First-principles data

With hybrid DFT (HSE06), we obtain for As2 Ga3 In1 Sb2 [Cmm2] a computed largest E_g near the Fermi energy of 0.312 eV and a computed occupied-unoccupied gap of 0.312 eV. Calculations on a Pb dopant on an In site (PbIn) in As4 Ba3 In2 [C2/m] (1 in 6) with hybrid DFT (HSE06) yield a computed largest E_g near the Fermi energy of 0.449 eV and a computed occupied-unoccupied gap of 0.000 eV. With DFT (r2SCAN), we obtain for a (11-20)-oriented surface of Al2 Sc1 [P6/mmm] (8.9 Å film) a computed energy gap of 0.00 eV. Experimentally, bulk Al2 Sc1 (C15 (Cu2Mg type), Fd-3m) has a band gap of 0 eV (a metal, no gap). With PET-OMAD-S+D3(BJ) (machine-learned potential), we obtain for In4Al5Ga3P6As6 [P1] a volume per atom of 22.5 Å³/atom. Calculations on a (11-20)-oriented surface of ordered Hf0.5Ti0.5N [R-3m] (6.2 Å film) with DFT (PBEsol) yield an E_surf of 3.03 J/m^2. Calculations on a neutral Ca vacancy defect (VCa) in Ca1 Cs2 Se2 [C2/c] (30-atom cell) with HSE12s yield a computed largest E_g near the Fermi energy of 3.084 eV, a computed occupied-unoccupied gap of 0.018 eV and a largest atomic spin magnetic moment of 0.377 μB. Calculations on a Si dopant on an As site (SiAs) in As1 Lu1 Pt1 [P63/mmc] (8.33% Si) with DFT (r2SCAN) yield a lattice parameter a of 4.225 Å, a c of 14.96 Å, an average of the 3 shortest interatomic distances from the doping site of 2.382 Å and a change in average atomic volume of -0.171 %. Calculations on a Zr dopant on an In site (ZrIn) (11-fold site) in In3 Ni2 [P-3m1] (1 in 27) with DFT (PBEsol) (remark: doubtful) yield a substitution energy E_sub of -0.25 eV. Calculations on W3CoNiAl3 [P-62c] with SOGGA yield an electronic DOS in a window of about ±0.4 eV centered on the Fermi energy of 0.779 states/eV per atom. Calculations on a neutral Zn vacancy defect (VZn) (site 1 of 2) in Cs2 S4 Zn3 [Ibam] (36-atom cell) with DFT (r2SCAN) yield an average nearest-neighbor outward relaxation at the defect site of -0.006 Å and a largest displacement of a host atom of 0.172 Å. With DFT (PBEsol), we obtain for Al3 Ti1 [Fmmm] a volume per atom of 15.6 Å³/atom. Calculations on a (0001)-oriented surface of Ni2 Sn3 [R-3c] (10.9 Å film) with HSEsol (remark: doubtful: it includes the strain energy of another functional's geometry) yield an E_surf of 1.61 J/m^2. Calculations on a S dopant on a Br site (SBr) (2-fold site) in Br3 Pb1 Tl1 [Cmcm] (1 in 18) with hybrid DFT (HSE06) yield a lattice parameter a of 4.419 Å, a cell parameter along the b axis of 14.68 Å, a c of 11.22 Å, an average of the 2 shortest interatomic distances from the doping site of 2.718 Å and a change in average atomic volume of 0.343 %. Calculations on Ga substituting for Zn (site 1 of 3) in CdZn5Se6 [C222] (1 in 10) with hybrid DFT (HSE06) (remark: doubtful: it includes the strain energy of another functional's geometry) yield a substitution energy E_sub of 1.61 eV. Calculations on Ag1 Sr4 [I4/m] with rev-vdW-DF2 yield an electronic DOS in a window of about ±0.2 eV centered on the Fermi energy of 1.242 states/eV per atom. Calculations on Fr2 Se3 [Cc] with DFT (PBEsol) yield a computed largest E_g near the Fermi energy of 0.680 eV and a computed occupied-unoccupied gap of 0.680 eV.